DFT results

formula; symmetry; system; functional; remark; substitution energy E_sub [eV]
GeSi2N4; P21/m; V substituting for Si (site 1 of 2), 1 in 8; GGA-PBE; doubtful: it includes the strain energy of another functional's geometry; 1.39
B2 ScAg; -; Mg replacing Ag, 1-in-16 replacement; r²SCAN; -; 0.47
zinc-blende CdSe; F-43m; In substituting for Cd, 1 in 16; PET-OMat-S (machine-learned potential); -; 0.32
TaMoS4; #187; Nb replacing Mo, 1-in-4 replacement; PET-OMat-S (machine-learned potential); doubtful: it includes the strain energy of another functional's geometry; -0.67
In2GaTe3; P-3m1; Sn substituting for Ga, 1 in 4; GGA-PBE; -; -0.03
Pb5SnSe6; #10; Al replacing Pb (site 3 of 3), 1-in-10 replacement; LDA; -; 0.21
Chevrel-phase Mo6InSe8; -; Br replacing Se (3-fold site), 1-in-16 replacement; SevenNet-l3i5 (machine-learned potential); -; -0.09
defect chalcopyrite HgGa2S4; -; In replacing Hg, 1-in-5 replacement; SevenNet-l3i5 (machine-learned potential); -; -0.76
AlInN2; P3m1; S substituting for N (site 2 of 6), 1 in 24; PBE+D3(BJ); doubtful; 2.08
BaScGeH; #187; Sr replacing Ba, 1-in-8 replacement; PW91; doubtful: it includes the strain energy of another functional's geometry; 0.03
Hf3ZrSe5Te3; Pm; Cl substituting for Se (site 2 of 5), 1 in 10; SevenNet-0+D3(BJ) (machine-learned potential); -; -0.63
AlB2-type TiB2; #191; Sc replacing Ti, 1-in-8 replacement; optB86b-vdW; -; 0.60